Simulation summary

At the PBEsol ΔSCF on r2SCAN+rVV10 geometries level, a surface Mo atom (bonded to O and 10 Mo, and to O of the adsorbate; 1.0 Å below the adsorbate-free surface's top heavy atom) beside intact adsorbed tricarbonyl(1,3-cyclohexadiene)ruthenium on p(2×1)-O/Mo(110) (0.5 ML, threefold hollow) (coverage 0.89 per nm²) (remark: its lab check passed, but had no case like this; a bond of the surface opens) shows an EB(Mo 3d5/2) (EF = 0, calibrated to one experimental line) of 228.23 eV and a Mo 3d5/2 relative binding energy (substrate line set to zero) of 0.33 eV.